Within DFT-r2SCAN, H in an interstitial position next to a Mg-on-Al substitution in rhombohedral lanthanum aluminate (charge state 0) (remark: such values missed their lab check, which had only other elements) is found to have an initial-state La 3d binding-energy shift from the perfect crystal (one atom 2.8 Å from the defect's centre) of -0.06 eV, an initial-state La 3d binding-energy shift from the perfect crystal (one atom 2.9 Å from the defect's centre) of -0.08 eV, an initial-state Al 2p binding-energy shift from the perfect crystal (one atom 3.2 Å from the defect's centre) of 0.08 eV, an initial-state La 3d binding-energy shift from the perfect crystal (one atom 3.2 Å from the defect's centre) of 0.16 eV, an initial-state La 3d binding-energy shift from the perfect crystal (one atom 3.9 Å from the defect's centre) of -0.01 eV and an initial-state La 3d binding-energy shift from the perfect crystal (one atom 4.0 Å from the defect's centre) of 0.01 eV.

Sr on La's site in hexagonal La2O3 in P-3m1 (charge -1) was studied in DFT-r2SCAN (remark: such values missed their lab check, which had only other elements), where its initial-state La 3d binding-energy shift from the perfect crystal (mean over 3 atoms 3.8 Å from the defect's centre, the lower in value of 2 sorts there) equals -0.15 eV, its initial-state La 3d binding-energy shift from the perfect crystal (mean over 3 atoms 3.8 Å from the defect's centre, the higher in value of 2 sorts there) equals -0.06 eV, its initial-state La 3d binding-energy shift from the perfect crystal (one atom 3.9 Å from the defect's centre) equals -0.14 eV and its initial-state La 3d binding-energy shift from the perfect crystal (one atom 5.4 Å from the defect's centre) equals -0.16 eV.